We ran r2SCAN+rVV10 on ordered CdSnSb1.5P0.5 in C2, monoclinic (remark: without LO-TO splitting) and found that its highest optical phonon frequency at Γ is 309 cm-1.

When Ba2YAuO6 in Fm-3m, cubic is calculated with DFT-r2SCAN (remark: without LO-TO splitting), the highest optical phonon frequency at Γ is 728 cm-1.

We ran DFT-r2SCAN on Mn3Pd5 in Cmmm, orthorhombic (remark: without LO-TO splitting) and found that its highest optical phonon frequency at Γ is 225 cm-1.

When Ca10O(PO4)6 in P-6, hexagonal is calculated with DFT-r2SCAN (remark: has imaginary modes; without LO-TO splitting), the highest optical phonon frequency at Γ is 1137 cm-1.

When XeF4 in P21/c, monoclinic is calculated with r2SCAN+rVV10 (remark: without LO-TO splitting), the highest optical phonon frequency at Γ is 550 cm-1.

When Ag2MnGaSe4 in I-4, tetragonal is calculated with r2SCAN+rVV10 (remark: without LO-TO splitting), the highest optical phonon frequency at Γ is 242 cm-1.

When BiInTe2 in R3m, rhombohedral is calculated with r2SCAN+rVV10 (remark: without LO-TO splitting), the highest optical phonon frequency at Γ is 121 cm-1.

We ran r2SCAN+U on AgVO(AsO4) in C2/c (remark: has imaginary modes; without LO-TO splitting) and found that its highest optical phonon frequency at Γ is 884 cm-1.

When CaO3 in Aea2, orthorhombic is calculated with DFT-r2SCAN (remark: without LO-TO splitting), the highest optical phonon frequency at Γ is 928 cm-1.

We ran r2SCAN+U on BaCo2(PO4)2 in P-3, trigonal (remark: without LO-TO splitting) and found that its highest optical phonon frequency at Γ is 1196 cm-1.

When BaSn2O3 in C2/m, monoclinic is calculated with r2SCAN+rVV10 (remark: has imaginary modes; without LO-TO splitting), the highest optical phonon frequency at Γ is 604 cm-1.

We ran r2SCAN+U on CsMnF4 in P4/n, tetragonal (remark: without LO-TO splitting) and found that its highest optical phonon frequency at Γ is 605 cm-1.